| compound | case | method | remark | Bader charge of H [e] |
|---|---|---|---|---|
| one H atom captured by and sitting in an O vacancy of amorphous InGaZnO₄ | q = 0, d(H–Zn) = 1.82 Å, d(H–In) = 1.88 Å, d_min(H···O) = 2.48 Å | DFT (r2SCAN) | a learned potential made the glass | -0.43 |